| compound | case | method | remark | (+1/0) charge transition level above the VBM of Al0.25Ga0.75N [eV] | (0/-1) charge transition level above the VBM of Al0.25Ga0.75N [eV] |
|---|---|---|---|---|---|
| interstitial hydrogen near the interfaces of SiO2 with the two polar faces of Al0.25Ga0.75N | Al0.25Ga0.75N(0001) metal face/a-SiO2 interface 1, 1.0 Å into the SiO2, coordinated to 1 O at q = +1, to 1 Ga at q = -1 | r²SCAN | one site in one model; a metastable level in HSE06; the H stays a proton, with its electrons on the stack's own atoms; the same calculation in HSE06 missed its lab check | 2.90 | 1.44 |